Q: What does PET-OMat-S (machine-learned potential) give for WPdGe2 in P21 (remark: without LO-TO splitting)?
A: The top optical phonon is 254 cm⁻¹.

Q: What does rigid-ion Morse (force field) give for Zn<sub>3</sub>SrO<sub>4</sub> in R-3m?
A: The shear modulus (Hill average) is 73.44 GPa, the Young's modulus (Hill average) is 188.1 GPa, the elastic constant C11 is 222.2 GPa, the elastic constant C12 is 105.1 GPa, the elastic constant C13 is 86.53 GPa and the elastic constant C33 is 289.2 GPa.

Q: What does rVV10 give for Cu2NiSe3 in P-6m2 (at 6 GPa) (remark: doubtful)?
A: The net moment is 0.08 μB per atom.

Q: What does r²SCAN give for SnSi<sub>5</sub>C<sub>6</sub> in P3m1?
A: The bulk modulus is 206 GPa.